Calculated properties

| Compound | Space group | System | Theory | Remark | Result |
|---|---|---|---|---|---|
| Hf0.75Zr0.25O2 in the tetragonal P42/nmc structure with Mg replacing 6.25% of the cations, charge-balanced by vacancies on 3.12% of the O sites | - | unstressed, disorder represented by a single Hf23Zr7Mg2O62 quasirandom cell | LDA | the same calculation in r2SCAN+rVV10 missed its lab check; the tetragonal cell is distorted, and is tetragonal only on average | energy relative to the polar Pca21 phase -4.5 meV per formula unit |
| decomposition of surface-bound MoO2 to surface-bound MoO and O on Mo(110) with 7.1 coadsorbed C atoms per nm² | - | 1.12 nm² surface supercell | harmonic transition-state theory on RPBE//rev-vdW-DF2 | the surface itself rearranges; the layer has a lower arrangement that the search missed; the search may have missed a lower arrangement of the layer; may include a further rebuilding of the surface | log10 of the forward rate constant in s⁻¹ (200 °C) -0.2; log10 of the forward rate constant in s⁻¹ (300 °C) 2.1; log10 of the forward rate constant in s⁻¹ (400 °C) 3.8 |
| the gas-phase protolysis Pt(CH2CHCH2)2 + HBr → Pt(CH2CHCH2)Br + CH3CHCH2 | - | - | transition-state theory with Eckart tunneling on PBE0-D3(BJ)//ωB97X-D3(BJ) | the same calculation in ωB97M-V missed its lab check on rates | log10 of the rate constant in cm³ molecule⁻¹ s⁻¹ (100 °C, high-pressure limit) -19.0; log10 of the rate constant in cm³ molecule⁻¹ s⁻¹ (200 °C, high-pressure limit) -17.8; log10 of the rate constant in cm³ molecule⁻¹ s⁻¹ (300 °C, high-pressure limit) -17.0; log10 of the rate constant in cm³ molecule⁻¹ s⁻¹ (400 °C, high-pressure limit) -16.3 |
| amorphous 1:3:2 indium-gallium-zinc oxide | - | Ga atom (bonded to 4 O; 3.35 Å from the defect) at interstitial H (charge -1; as H on metal; nearest metals Ga at 1.6 Å, Zn at 2.3 Å, Zn at 2.4 Å, Ga at 2.7 Å and Zn at 3.1 Å) | r2SCAN | such values missed their lab check; a learned potential made the glass; usually not the lowest form at this charge | quadrupole coupling C_Q of ⁷¹Ga -8.6 MHz; field-gradient asymmetry η 0.69 |
| germanium at the coincidence-lattice interface between Mo(110) and bcc Ta(110) | - | 1 solute per 0.63 nm², 9:8 surface unit cell match, twist angle 19.5°, Ta strain 1.1% and 1.1% | RPBE | the same calculation in r2SCAN missed its lab check; an idealized interface, with no sites tried inside the Ta; an atom of the conductor has entered the other material | Rice-Wang change in the work of separation per solute atom (negative if embrittling) (solute on the Mo fracture surface) -1.40 eV |
| the aqueous oxidation of the Si-H bond of Si(SiH3)2F-H (a cluster model of silicon) by ClO⁻ | - | 3 further explicit waters, etchant at 1 mol/L, multistep oxidation | ωB97M-V/SMD//B3LYP-D4 | this method missed its lab check; only the oxidant's O transfer was searched, and its Cl transfer may be much faster | Gibbs energy barrier at 25 °C (largest rise from the reactants or any minimum reached first) 58.7 kJ/mol; log10 of the Eyring rate per bond in s⁻¹ (25 °C, 1 mol/L of etchant) 2.5; log10 of the second-order Eyring rate constant per bond in L mol⁻¹ s⁻¹ (25 °C, dilute limit) 3.3 |
| Sn at the Σ3 (111)[1-10] symmetric tilt grain boundary in bcc W | - | 1.44 solute atoms per nm² | PBEsol | the same calculation in r2SCAN missed its lab check | segregation energy from its most stable site in bulk W (negative if bound) (most stable site) -1.51 eV |
| W-substituted R3m InGaZnO4 (Ga-site fraction 6.25%, dopant density 7.7×10²⁰ cm⁻³) | - | Ga and Zn in separate layers, periodic neutral dopants, undoped r2SCAN lattice, site symmetry 3m, no SOC | TASK on r²SCAN geometries | not checked against measurements; another form is close in energy, and other methods may prefer it | share of the conduction band edge on W 0.7 %; spin splitting of the conduction band edge (minority minus majority) 0.035 eV |
| gas-phase ligand-exchange reaction SnHCl + SiH4 → SnH2 + SiH3Cl | - | - | ωB97X-D3(BJ) | - | Sn-H distance (new bond in the first product) 1.76 Å; Sn-H Mayer bond order (new bond in the first product) 0.97; Hirshfeld charge on the Sn in the first product 0.28 e; Si-Cl distance (new bond in the second product) 2.05 Å; Si-Cl Mayer bond order (new bond in the second product) 1.13; Hirshfeld charge on the Si in the second product 0.34 e |
| clean (10-10) surface of AlN | - | reaction GaCl3(g) → GaCl2* + Cl* (dissociative adsorption; GaCl2 goes to the N atom and Cl to the Al atom) at two top atoms that face each other across a trough (bare Al and bare N), surface cell area 1.23 nm² | RPBE//r²SCAN+rVV10 | not checked against measurements | adsorption energy before reaction (negative if bound) -2.44 eV |
| initially bare Rh(111), after adsorbing 8.0 Cl per nm² | - | 0.75 nm² cell | r²SCAN+rVV10 | from a provisional projection; r2SCAN+rVV10's magnetism here may be an artefact | mean Cl-Rh ICOHP (added Cl bonded to 3 Rh, in an fcc hollow) -1.66 eV; mean Cl-Rh bond order ICOBI (added Cl bonded to 3 Rh, in an fcc hollow) 0.24 |
| otherwise bare GaAs(110) | - | reaction H* + H* → H2(g) (recombinative desorption) at two bonded surface atoms (Al-H and As-H), surface cell area 1.35 nm² | transition-state theory on r²SCAN+rVV10 | this method missed its lab check on barriers; a higher saddle may lie on the way | log10 of the rate constant of crossing the barrier in s⁻¹ (400 °C) 4.3; log10 of the rate constant of crossing the barrier in s⁻¹ (550 °C) 5.9; log10 of the rate constant of crossing the barrier in s⁻¹ (700 °C) 7.0 |
| reaction SiCH3* → CH3* + Si* on Si-terminated NiSi2(111) precovered with 5.2 CH3 per nm² | - | 1.15 nm² surface supercell | RPBE//rev-vdW-DF2 | - | activation barrier from the adsorbed reactant 1.15 eV; reverse activation barrier from the separately adsorbed products 1.14 eV; energy of the transition state less that on the clean surface, both relative to the gas 0.44 eV |
| Al:HfO2 in the antipolar Pbca phase, 12.5 cation% Al, with compensating V_O on 3.12% of O sites | - | in-plane lattice fixed to the polar phase's (001) plane at 0% biaxial strain, most stable orientation of this phase, one Hf28Al4O62 special quasirandom structure | LDA | not checked against measurements | shortest edge of the pseudocubic cell 4.937 Å; middle edge of the pseudocubic cell 4.943 Å; longest edge of the pseudocubic cell 5.182 Å |
| orthorhombic calcium monosilicide (CaSi) | Cmcm | randomly distributed substitutional Ca on Si sites, c = 6.2/100 per lattice site, or 12% relative to Si sites only | PBEsol | many defects may have changed form on relaxing | density of states at the Fermi level 0.57 states/(eV atom) |
| orthorhombic AlCu3 | Pmmn | substrate-free layer, 0.63 nm thick, parallel to the (100) plane, with a the shorter of a and b, 3 atomic layers, 300 K, current flowing along [001] | r2SCAN | not checked against measurements | ballistic conductance per width 8.21 G₀/nm; ballistic conductance per cross-sectional area 1.01 ×10¹⁵ S/m²; ratio to the bulk's ballistic conductance per area 1.07; ratio to the bulk's conductivity (at the same constant relaxation time) 1.06 |